Simulation summary

According to DFT-r2SCAN, rhombohedral Y2Mn5Co12 [R-3m] has a ΔH_f of -0.1 eV per atom.